DFT results

spinel Hf3N4 by WC => theoretical band gap 0.8 eV [expt.: Hf3N4 (cubic (c-Hf3N4), I-43d): band gap = 1.8 eV]